When YCuAl (No. 189) is calculated with r²SCAN, the ħω_p,a is 3.6 eV and the Drude plasma energy ħω_p in the c direction is 4.5 eV.
When PrPdIn (No. 189) is calculated with r²SCAN, the plasma frequency ω_p is 3.5 eV, the square root of the mean-square Fermi velocity is 0.31 ×10⁶ m/s, the DOS at E_F summed over both spin channels is 1.16 per eV per atom, the total e–ph coupling constant is 1.11, the transport electron-phonon coupling constant is 0.96 and the phonon energy at which the cumulative transport electron-phonon coupling reaches half its total is 11 meV.
We ran PBEsol with spin–orbit coupling on BaPdSb₂ (No. 63) and found that its ħω_p,a is 3.6 eV, its plasma frequency along the b axis is 2.0 eV and its Drude plasma energy ħω_p in the c direction is 4.1 eV.
We ran GGA-PBEsol on MnCu₃ (No. 139) and found that its majority-spin plasma energy is 5.4 eV, its Fermi-level DOS of majority-spin electrons is 0.14 per eV per atom, its λ_ep for majority-spin carriers is 0.11, its transport EPC parameter in the majority spin channel is 0.12, its minority-spin plasma energy is 2.8 eV and its minority-spin DOS at E_F is 0.26 per eV per atom.
When Ni2B (I4/mcm) is calculated with r²SCAN, the plasma frequency ω_p is 5.1 eV, the square root of the mean-square Fermi velocity is 0.38 ×10⁶ m/s, the ħω_ln is 28 meV, the coupling-weighted RMS phonon energy is 36 meV, the λ⟨ω²⟩ is 270 meV² and the λ-weighted median phonon energy is 26 meV.
When LaRh₂Ge₂ (No. 139) is calculated with r²SCAN, the plasma frequency ω_p is 4.0 eV, the square root of the mean-square Fermi velocity is 0.52 ×10⁶ m/s, the ħω_ln is 15 meV, the coupling-weighted RMS phonon energy is 18 meV, the λ⟨ω²⟩ is 94 meV² and the λ-weighted median phonon energy is 14 meV.
When LaMnSi (P4/nmm) is calculated with GGA-PBEsol, the plasma energy ħω_p per spin is 1.1 eV, the density of states at the Fermi level per spin is 0.31 per eV per atom, the λ_ep in each spin channel is 0.52 and the transport e-ph coupling strength for each spin direction is 0.52.
When SrRhGe₃ (No. 107) is calculated with r²SCAN, the plasma frequency ω_p is 4.2 eV, the square root of the mean-square Fermi velocity is 0.63 ×10⁶ m/s, the DOS at E_F summed over both spin channels is 0.34 per eV per atom, the total e–ph coupling constant is 0.45, the transport electron-phonon coupling constant is 0.43 and the phonon energy at which the cumulative transport electron-phonon coupling reaches half its total is 14 meV.
When Ba₅Al₅Pb (No. 187) is calculated with r²SCAN, the plasma frequency ω_p is 2.3 eV, the square root of the mean-square Fermi velocity is 0.52 ×10⁶ m/s, the ħω_ln is 10 meV, the coupling-weighted RMS phonon energy is 15 meV, the λ⟨ω²⟩ is 74 meV² and the λ-weighted median phonon energy is 9.8 meV.
We ran PBEsol with spin–orbit coupling on HfTi₂N (No. 65) and found that its plasma frequency ω_p is 3.5 eV, its square root of the mean-square Fermi velocity is 0.43 ×10⁶ m/s, its DOS at E_F summed over both spin channels is 0.37 per eV per atom, its total e–ph coupling constant is 0.20, its transport electron-phonon coupling constant is 0.24 and its phonon energy at which the cumulative transport electron-phonon coupling reaches half its total is 26 meV.
When Hf₂V₃Ir (No. 166) is calculated with r²SCAN, the ħω_p,a is 3.0 eV and the Drude plasma energy ħω_p in the c direction is 3.4 eV.
When HfAuGa (No. 187) is calculated with r²SCAN, the plasma frequency ω_p is 2.4 eV, the square root of the mean-square Fermi velocity is 0.34 ×10⁶ m/s, the ħω_ln is 11 meV, the coupling-weighted RMS phonon energy is 13 meV, the λ⟨ω²⟩ is 56 meV² and the λ-weighted median phonon energy is 11 meV.
When CaAu2 (Imma) is calculated with r²SCAN, the ħω_p,a is 6.0 eV, the plasma frequency along the b axis is 4.6 eV and the Drude plasma energy ħω_p in the c direction is 5.4 eV.
We ran r²SCAN on Mg₂Rh₄GaSn (No. 123) and found that its plasma frequency ω_p is 4.5 eV, its square root of the mean-square Fermi velocity is 0.70 ×10⁶ m/s, its DOS at E_F summed over both spin channels is 0.23 per eV per atom, its total e–ph coupling constant is 0.07, its transport electron-phonon coupling constant is 0.08 and its phonon energy at which the cumulative transport electron-phonon coupling reaches half its total is 18 meV.
When YPt₅Al₂ (No. 139) is calculated with PBEsol with spin–orbit coupling, the ħω_p,a is 3.6 eV and the Drude plasma energy ħω_p in the c direction is 4.1 eV.
We ran r²SCAN on Ba₄PtGa₃ (No. 25) and found that its plasma frequency ω_p is 2.4 eV, its square root of the mean-square Fermi velocity is 0.28 ×10⁶ m/s, its DOS at E_F summed over both spin channels is 0.97 per eV per atom, its total e–ph coupling constant is 1.10, its transport electron-phonon coupling constant is 1.14 and its phonon energy at which the cumulative transport electron-phonon coupling reaches half its total is 6.0 meV.